First-principles data

crystal & symmetry & system & method & result & expt. \\
\hline
Li$_{3}$SbO$_{6}$H$_{6}$Cl$_{2}$ & #166 & - & DFT-r2SCAN & volumetric mass density 2.72 g/cm³; decomposition energy ΔE$_{d}$ (compound minus competing phases) 26 meV atom⁻¹; atomization energy per atom 3.76 eV per atom & - \\
InTlCl$_{2}$ & #38 & - & r²SCAN+rVV10 & volumetric mass density 5.61 g/cm³; decomposition energy ΔE$_{d}$ (compound minus competing phases) 27 meV atom⁻¹; atomization energy per atom 3.01 eV per atom & - \\
ZrNa$_{2}$TeO$_{6}$ & #146 & - & DFT-r2SCAN & volumetric mass density 4.54 g/cm³; decomposition energy ΔE$_{d}$ (compound minus competing phases) 41 meV atom⁻¹; atomization energy per atom 4.92 eV per atom & - \\
chalcopyrite BeSiAs2 & I-42d & - & r²SCAN+rVV10 & volumetric mass density 4.13 g/cm³; decomposition energy ΔE$_{d}$ (compound minus competing phases) -117 meV atom⁻¹; atomization energy per atom 4.00 eV per atom & - \\
beta-copper(II) selenide & - & - & DFT-r2SCAN & volumetric mass density 6.03 g/cm³; decomposition energy ΔE$_{d}$ (compound minus competing phases) 18 meV atom⁻¹; atomization energy per atom 3.40 eV per atom; N(E$_{F}$) 0.30 per eV per atom & CuSe (P63/mmc): cohesive energy = 603 kJ/mol (heats of formation); CuSe (klockmannite, P63/mmc): density = 6.122 g/cm³ (298 K, X-ray density) \\
MgGe(BO3)2 & R-3 & - & DFT-r2SCAN & volumetric mass density 4.10 g/cm³; decomposition energy ΔE$_{d}$ (compound minus competing phases) -3 meV atom⁻¹; atomization energy per atom 5.98 eV per atom & - \\
LiZn2GaO4 & Pmn21 & - & DFT-r2SCAN & volumetric mass density 5.00 g/cm³; decomposition energy ΔE$_{d}$ (compound minus competing phases) 1 meV atom⁻¹; atomization energy per atom 4.27 eV per atom & - \\
Al$_{3}$CrMoSi & #5 & - & DFT-r2SCAN & volumetric mass density 4.94 g/cm³; decomposition energy ΔE$_{d}$ (compound minus competing phases) 115 meV atom⁻¹; atomization energy per atom 4.31 eV per atom; N(E$_{F}$) 0.24 per eV per atom & - \\
In$_{2}$CdN$_{2}$ & #194 & - & DFT-r2SCAN & volumetric mass density 7.67 g/cm³; atomization energy per atom 2.95 eV per atom; N(E$_{F}$) 0.014 per eV per atom & - \\
OsMoB$_{4}$ & #62 & - & DFT-r2SCAN & volumetric mass density 9.94 g/cm³; atomization energy per atom 6.79 eV per atom; N(E$_{F}$) 0.256 per eV per atom & - \\
Be$_{3}$Cr$_{2}$Si & #212 & - & DFT-r2SCAN & volumetric mass density 4.45 g/cm³; decomposition energy ΔE$_{d}$ (compound minus competing phases) 57 meV atom⁻¹; atomization energy per atom 4.06 eV per atom; N(E$_{F}$) 0.25 per eV per atom & - \\
CsSc$_{3}$RuRhSn & I4/mmm, tetragonal & - & DFT-r2SCAN & volumetric mass density 5.58 g/cm³; decomposition energy ΔE$_{d}$ (compound minus competing phases) 72 meV atom⁻¹; atomization energy per atom 4.60 eV per atom; N(E$_{F}$) 0.29 per eV per atom & - \\
MgGa$_{2}$SiB$_{4}$O$_{12}$ & #148 & - & DFT-r2SCAN & volumetric mass density 4.17 g/cm³; decomposition energy ΔE$_{d}$ (compound minus competing phases) 86 meV atom⁻¹; atomization energy per atom 6.02 eV per atom & - \\
trirubidium heptaphosphide & #147 & - & r²SCAN+rVV10 & volumetric mass density 2.41 g/cm³; decomposition energy ΔE$_{d}$ (compound minus competing phases) 22 meV atom⁻¹; atomization energy per atom 3.23 eV per atom & - \\
Sc$_{3}$Li$_{2}$RbO$_{6}$ & #160 & - & r²SCAN+rVV10 & volumetric mass density 3.98 g/cm³; decomposition energy ΔE$_{d}$ (compound minus competing phases) 50 meV atom⁻¹; atomization energy per atom 5.97 eV per atom & - \\
ThBi$_{26}$Te$_{11}$Se$_{8}$S$_{3}$ & #146 & - & vdW-DF-cx & volumetric mass density 8.32 g/cm³; decomposition energy ΔE$_{d}$ (compound minus competing phases) 56 meV atom⁻¹; N(E$_{F}$) 0.23 per eV per atom & - \\
Bi3Pd3O11 & Pn-3 & - & DFT-r2SCAN & volumetric mass density 9.16 g/cm³; decomposition energy ΔE$_{d}$ (compound minus competing phases) -38 meV atom⁻¹; atomization energy per atom 3.85 eV per atom; N(E$_{F}$) 0.14 per eV per atom & - \\
V$_{3}$P & #86 & - & DFT-r2SCAN & volumetric mass density 5.99 g/cm³; decomposition energy ΔE$_{d}$ (compound minus competing phases) -82 meV atom⁻¹; atomization energy per atom 5.09 eV per atom; N(E$_{F}$) 0.64 per eV per atom & - \\
MoW$_{3}$Sn$_{4}$Ti$_{6}$O$_{32}$ & #1 & - & r²SCAN+rVV10 & volumetric mass density 6.17 g/cm³; decomposition energy ΔE$_{d}$ (compound minus competing phases) 40 meV atom⁻¹; atomization energy per atom 6.18 eV per atom & - \\
Al$_{5}$Pd$_{3}$ & #166 & - & DFT-r2SCAN & volumetric mass density 5.74 g/cm³; decomposition energy ΔE$_{d}$ (compound minus competing phases) 34 meV atom⁻¹; atomization energy per atom 4.50 eV per atom; N(E$_{F}$) 0.35 per eV per atom & - \\
InAuO$_{2}$ & #194 & - & DFT-r2SCAN & volumetric mass density 9.68 g/cm³; decomposition energy ΔE$_{d}$ (compound minus competing phases) 26 meV atom⁻¹; atomization energy per atom 4.05 eV per atom & - \\
Pb$_{8}$K$_{8}$O$_{11}$ & #3 & without spin polarization & DFT-r2SCAN & volumetric mass density 5.91 g/cm³; atomization energy per atom 3.56 eV per atom & - \\
tricalcium phosphate & #14 & - & DFT-r2SCAN & volumetric mass density 2.72 g/cm³; decomposition energy ΔE$_{d}$ (compound minus competing phases) 28 meV atom⁻¹; atomization energy per atom 5.86 eV per atom & density = 2.863 g/cm³ (α, X-ray lattice parameters); Ca3(PO4)2 (phase not stated): cohesive energy = 7278 kJ/mol (298 K, standard enthalpy of atomisation) \\
OsV$_{4}$ & #131 & - & DFT-r2SCAN & volumetric mass density 9.72 g/cm³; decomposition energy ΔE$_{d}$ (compound minus competing phases) 64 meV atom⁻¹; atomization energy per atom 5.66 eV per atom; N(E$_{F}$) 0.84 per eV per atom & - \\